Computed values

DFT-r2SCAN run on Al3PdZr2 (10-10) in P63/mmc, d_slab = 13.9 Å finished: average nearest-neighbor distance ⟨d_NN⟩ = 2.731 angstrom, geometric slab thickness excluding atomic radii = 12.51 angstrom, minimum nearest-neighbour distance = 2.527 angstrom
DFT-PBEsol run on akimotoite (MgSiO3) in R-3, Se substituting for Mg, 1 in 14 finished: substitutional energy = 8.22 eV
DFT (LDA) run on GaO8Pt3 in R-3m, Ge incorporated on the Ga sublattice, sublattice concentration 1/4 finished: density of states N(E) averaged over approximately E_F ± 0.4 eV = 0.550 states/eV per atom
DFT-r2SCAN run on Mg2RhZr in C2/m, neutral Rh vacancy defect, 32-atom supercell, referenced to the pure elements finished: formation enthalpy = 2.36 eV
DFT (LDA) run on Si9Sn7 in Cm, Al incorporated on the Si sublattice (site 3 of 9), sublattice concentration 1/27 (remark: doubtful: it includes the strain energy of another functional's geometry) finished: substitutional energy = 0.41 eV
DFT-PBEsol run on GeSeSnTe (11-20) in R3m, d_slab = 10.5 Å finished: electron affinity χ = 4.18 eV
r²SCAN+D3(BJ) run on zirconium(IV) molybdate (ZrMo2O8) in P-3m1, Zn incorporated on the Mo sublattice, with 25% zinc (remark: doubtful) finished: maximum atom-resolved spin moment = 1.792 μB
rMS-RPBEl run on C8Ta5Zr3 in Cm, neutral Ta vacancy defect (site 4 of 5), supercell of 48 atoms finished: density of states N(E) averaged over approximately E_F ± 0.4 eV = 0.258 states/eV per atom
DFT-PBEsol run on Co3Ni2Pt4, slab model of the (100) surface, ca. 8 Å thick, in the ordered crystal's own setting finished: computed band gap = 0.00 eV
DFT-PBEsol run on Bi4HfNi4Zr2 in Fmm2, neutral Bi vacancy defect (4-fold site), 33-atom supercell, referenced to the pure elements finished: formation enthalpy = 4.43 eV
HSEsol run on h-boron nitride in P63/mmc, atomically thin sheet, 2 layers thick finished: computed band gap = 5.70 eV [lab value: BN (hexagonal, P63/mmc): band gap = 5.9 eV (monolayer, 298 K, approximate value)]
DFT-r2SCAN run on Hf4S8Te2Zr, Cl incorporated on the S sublattice (site 2 of 4) in a sheet, sublattice concentration 1/24 finished: substitutional energy = -0.11 eV
TPSS run on Cu3IrMg4 in P4/mmm, neutral Cu antisite on the Ir site, supercell of 32 atoms finished: density of states N(E) averaged over approximately E_F ± 0.4 eV = 0.353 states/eV per atom
DFT-r2SCAN run on AuC2Nb4Si in P-6m2, neutral Si vacancy defect, supercell of 32 atoms finished: average outward displacement of the defect's nearest neighbors = 0.024 angstrom, maximum host-atom displacement = 0.100 angstrom
BLYP run on Ga2MgPtSr in C2, Ba incorporated on the Sr sublattice, sublattice concentration 1/5 finished: density of states N(E) averaged over approximately E_F ± 0.4 eV = 0.491 states/eV per atom
DFT-HSE06 run on Ca2AuCu3Ge4 in P-4m2, neutral Cu-on-Ge antisite (site 3 of 3), 30-atom cell, from the pure elements (remark: doubtful: it includes the strain energy of another functional's geometry) finished: formation enthalpy = 1.04 eV
DFT-HSE06 run on PdS2Se4V2 in C2/m, atomically thin sheet, 2 layers thick finished: computed band gap = 0.00 eV
HSE06+D3(BJ) run on In5GaSe3S3 in P3m1, Si substituting for Ga, 1 in 4 (remark: doubtful) finished: computed widest DOS gap near the Fermi level E_F = 0.917 eV, net spin magnetic moment per cell = 0.500 μB, maximum atom-resolved spin moment = 0.036 μB
WC run on CdHg3S4 in Pm-3m finished: average volume per atom = 20.3 Å3/atom
DFT-r2SCAN run on CdGe2Na2S6 in Cc finished: lattice parameter a = 7.339 angstrom, lattice parameter b = 12.69 angstrom, cell parameter along the c axis = 11.66 angstrom
LDA+U run on PuCl3 in P63/m finished: magnetic moment per atom = 1.25 Bohr magnetons per atom
DFT-r2SCAN run on CaH6LuNa in P-6, neutral Na antisite on the Lu site, 54-atom supercell, referenced to the pure elements finished: formation enthalpy = 7.31 eV
DFT-r2SCAN run on Cr2KLi2NaSe8Ti2 in C2/m finished: maximum atom-resolved spin moment = 3.255 μB, NaLiTiCrSe4–KLiTiCrSe4 mixing energy (P2/m endmembers as reference) = 4.390 meV/atom
DFT-HSE06 run on CoNiSi (001) in Pnma, d_slab = 14.0 Å finished: density of states N(E) averaged over approximately E_F ± 0.2 eV = 0.391 states/eV per atom
DFT-HSE06 run on Ca3N6W2 in I4/mmm (remark: doubtful: it includes the strain energy of another functional's geometry) finished: ΔH_f = -0.89 eV atom⁻¹
DFT-PBEsol run on HgZn3Te4 in R3m, Bi substituting for Te (site 4 of 4), 1 in 16 finished: substitutional energy = 1.67 eV
DFT-HSE06 run on Mg3O6W (001) in P21/c, d_slab = 11.3 Å finished: computed direct gap E_g,dir = 4.635 eV
DFT-PBEsol run on Ga5HfMg2 in C2/m, Si incorporated on the Ga sublattice (next to 8 Ga and 4 Hf), sublattice concentration 1/20 (remark: doubtful) finished: density of states N(E) averaged over approximately E_F ± 0.4 eV = 0.368 states/eV per atom
DFT-HSE06 run on Au6Bi3SbSn2 in Amm2 finished: ΔH_f = 0.00 eV atom⁻¹
DFT-PBEsol run on Nb4Ni (010) in Fmmm, d_slab = 6.4 Å finished: specific surface energy = 2.42 J/m^2
r²SCAN+SOC run on BaPdP in I41md finished: computed band gap = 0.00 eV
M06-SX run on ZnInGaSnN4 in Pm (remark: doubtful: it includes the strain energy of another functional's geometry) finished: ZnGa2SnN4–ZnIn2SnN4 mixing energy (Pmm2 endmembers as reference) = 5.779 meV/atom